{"compound": "MoRuGe", "system": "(11-20) film, about 8 Å thick (on the ordered crystal's own axes), with W for the outermost Ru", "method": "HSEsol", "calculated band gap [eV]": 0.00}
{"compound": "Zn3Cd5SeTe7", "space_group": "Pmm2", "method": "DFT-PBEsol", "calculated band gap [eV]": 0.65}
{"compound": "BaPZn (010)", "space_group": "C2/m, monoclinic", "system": "d_slab = 12.5 Å", "method": "HSEsol+SOC", "calculated band gap [eV]": 0.35}
{"compound": "AlNTi3", "space_group": "Cmcm, orthorhombic", "method": "r2SCAN+D3(BJ)", "calculated band gap [eV]": 0.00}
{"compound": "La2Ir2Ni", "space_group": "Immm", "method": "BLYP", "calculated band gap [eV]": 0.00}
{"compound": "Al2MgPt5 (100)", "space_group": "I4/mmm, tetragonal", "system": "d_slab = 10.0 Å", "method": "hybrid DFT (HSE06)", "calculated band gap [eV]": 0.00}
{"compound": "Nb3Co2Cu", "space_group": "P4/mmm", "method": "HSE12s", "calculated band gap [eV]": 0.00}
{"compound": "GeHgS", "system": "(11-20)-oriented film, t ≈ 9 Å, outermost Ge atoms replaced with Si", "method": "DFT-PBEsol", "calculated band gap [eV]": 0.51}
{"compound": "Mg3Zr4", "space_group": "I4/mmm", "system": "(101) surface, 9.1 Å film", "method": "HSEsol", "calculated band gap [eV]": 0.00}
{"compound": "Cu2In2MgS5 (010)", "space_group": "Cm, monoclinic", "system": "d_slab = 3.9 Å", "method": "hybrid DFT (HSE06)", "calculated band gap [eV]": 2.18}
{"compound": "Ir3Rh", "space_group": "P6_3/mmc, hexagonal", "method": "HSEsol", "calculated band gap [eV]": 0.00}
{"compound": "Bi4Se5Te", "space_group": "Cm, monoclinic", "method": "HSE06+D3(BJ)", "calculated band gap [eV]": 0.66}
{"compound": "BaBiCuTe3 (010)", "space_group": "P2_1/m, monoclinic", "system": "d_slab = 8.8 Å", "method": "hybrid DFT (HSE06)", "calculated band gap [eV]": 1.74}
{"compound": "HgI2", "space_group": "I41/amd", "system": "sheet, 1 layer", "experiment": "bulk HgI2 (P42/nmc): band gap 2.15 eV (298 K, direct)", "method": "HISS", "calculated band gap [eV]": 3.27}
{"compound": "Cd3Mg2S4Se", "space_group": "Imm2, orthorhombic", "method": "DFT (r2SCAN)", "calculated band gap [eV]": 0.90}
{"compound": "As2PdY2", "space_group": "P6_3mc, hexagonal", "method": "vdW-DF-cx", "calculated band gap [eV]": 0.00}
{"compound": "Y2Cu2O5", "space_group": "C2/m", "system": "(100) surface, 11.5 Å film", "method": "PBEsol+DMFT", "remark": "doubtful: the run may have ended in a false, metastable or unconverged electronic or spin state", "calculated band gap [eV]": 0.00}
{"compound": "MnMoNbTa", "space_group": "F-43m, cubic", "method": "hybrid DFT (HSE06)", "calculated band gap [eV]": 0.00}
{"compound": "AgAuCaSr (110)", "space_group": "F-43m, cubic", "system": "d_slab = 5.2 Å", "method": "MS0", "calculated band gap [eV]": 0.00}
{"compound": "B4HfTa (11-20)", "space_group": "P6/mmm, hexagonal", "system": "d_slab = 9.3 Å", "method": "DFT (r2SCAN)", "calculated band gap [eV]": 0.00}
{"compound": "AgClCoCs2I5", "space_group": "Cm, monoclinic", "method": "DFT (LDA)", "calculated band gap [eV]": 0.48}
{"compound": "AgCs2F6Lu (110)", "space_group": "Fm-3m, cubic", "system": "d_slab = 9.7 Å", "method": "N12-SX", "calculated band gap [eV]": 3.85}
{"compound": "scandium iodide (ScI3)", "space_group": "R-3, rhombohedral", "system": "2D form, thickness 1 layer", "method": "vdW-DF2", "calculated band gap [eV]": 2.12}
{"compound": "Ge4NiPd2", "space_group": "R-3m, rhombohedral", "method": "HISS", "calculated band gap [eV]": 0.00}
{"compound": "Al2Ba3GeSi", "system": "(100)-oriented film, ~11 Å thick, indexed on the ordered crystal's axes, outermost Al replaced by Zn", "method": "hybrid DFT (HSE06)", "calculated band gap [eV]": 0.00}
{"compound": "Co3FeNi2 (11-20)", "space_group": "P3m1, trigonal", "system": "d_slab = 3.7 Å", "method": "hybrid DFT (HSE06)", "calculated band gap [eV]": 0.00}
{"compound": "In4La3Mg2 (010)", "space_group": "C2/m, monoclinic", "system": "d_slab = 7.4 Å", "method": "r2SCAN+D3(BJ)", "calculated band gap [eV]": 0.00}
{"compound": "RbBaHgBi", "space_group": "F-43m", "system": "(110) surface, 8.9 Å film", "method": "MS-PBEl", "calculated band gap [eV]": 0.46}
{"compound": "Sc6Cu5Zn", "space_group": "Cmmm", "method": "hybrid DFT (HSE06)", "calculated band gap [eV]": 0.00}
{"compound": "As2CrLa", "system": "(11-20)-oriented film, film thickness ~8 Å, plane indexed on the ordered lattice", "method": "PBEsol+DMFT", "calculated band gap [eV]": 0.00}
{"compound": "FrOsF6", "space_group": "R-3", "system": "(11-20) surface, 12.1 Å film", "method": "HSEsol", "calculated band gap [eV]": 3.34}
{"compound": "Rb2NiBr5", "space_group": "I4mm", "method": "HISS", "calculated band gap [eV]": 1.10}